DFT results

crystal	space group	system	functional	remark	result
cubic NbRhNi4	F-43m	iron at the rhodium position (Fe_Rh), 1 in every 4 substituted	DFT (r2SCAN)	doubtful: the cells may be in different spin or electronic states, so their differences needn't come from the stated change	change in volume per atom 0.384 %
Rb2PdF3Br	Amm2	(110) surface, 5.4 Å film	DFT (PBEsol)	doubtful: the cells may differ in a second way, such as a distortion that only some of them made, so their differences needn't come from the stated change	ionization potential 4.84 eV
tetragonal NbGa(001) surface	I41/amd	14.8 Å thick film	DFT (r2SCAN)	-	surface energy 2.31 J/m²
Cs2MgBr4	I4/mmm	(100) surface, 13.4 Å film	hybrid DFT (HSE06)	-	electron affinity 1.81 eV
tetragonal NbAu(110) surface	P4/mmm	6.0 Å thick film	DFT (r2SCAN)	-	work function 4.22 eV
tetragonal Sr2ScIr4Ge3	P-4m2	antimony at the germanium position (Sb_Ge) (4-fold site), 1 in every 12 substituted	SOGGA	-	substitution energy -0.35 eV
trigonal CsKCd2P2	P-3m1	-	DFT (r2SCAN)	-	mean electron effective mass 0.08 electron masses
Zr3CN2	P-6m2	O substituting for C, 1 in 6	DFT (PBEsol)	-	substitution energy -4.57 eV
triclinic Pb3SnSe2Te2	P1	bismuth at the tellurium position (Bi_Te) (next to 4 Pb and 2 Sn), 1 in every 8 substituted	optB88-vdW	doubtful: it includes the strain energy of another functional's geometry	substitution energy 1.62 eV
tetragonal WCo3Al2(110) surface	P4/mmm	7.7 Å thick film	DFT (r2SCAN)	-	work function 4.80 eV
Ni6V6O19Cl2	P1	far pair	DFT (PBEsol)	-	net spin moment of the cell 10 μB; largest spin moment on one atom 1.455 μB
Nb5Ge3	Fmmm	Be substituting for Ge (10-fold site), 1 in 12	DFT (PBEsol)	-	substitution energy 1.54 eV
tetragonal FeRh4	I4/mmm	-	DFT (r2SCAN)	not the ground state	density of states within about 0.4 eV of the Fermi level 1.200 states/eV per atom; spin polarisation near the Fermi level -4.43 %; largest spin moment on one atom 3.288 μB
trigonal MgYNi2Si2(10-10) surface	P-3m1	17.4 Å thick film	hybrid DFT (HSE06)	-	calculated band gap 0.00 eV
MoWSi3C5	Cm	-	MACE-MPA-0 (machine-learned potential)	-	bulk modulus 178 GPa
Ga5Al2N5AsP	Cm	-	PET-MAD-S 1.6 (machine-learned potential)	-	shear modulus (Hill average) 81.13 GPa; Young's modulus (Hill average) 204.8 GPa; highest zone-centre vibration of the computed cell 692.7 cm⁻¹; energy of mixing from Ga5Al2N5P2 and Ga5Al2N5As2 in the Cm structure 1.810 meV/atom; Poisson's ratio (Hill average) 0.262; Vickers hardness (empirical estimate) 12.25 GPa